Compound, Functional, Remark, Common logarithm of the pseudo-unimolecular rate constant in s⁻¹ at 200 °C with the co-reactant at 100 Pa, Common logarithm of the pseudo-unimolecular rate constant in s⁻¹ at 300 °C with the co-reactant at 100 Pa, Common logarithm of the pseudo-unimolecular rate constant in s⁻¹ at 400 °C with the co-reactant at 100 Pa
gas-phase reaction Sn(OMe)4 + H2O → Sn(OH)(OMe)3 + MeOH, transition-state theory on PBE0-D3(BJ), not checked against measurements; the saddle lies below the separated products; the reactants first form a complex; the barrier from the reactants' complex may be much higher, 3.8, 3.5, 3.4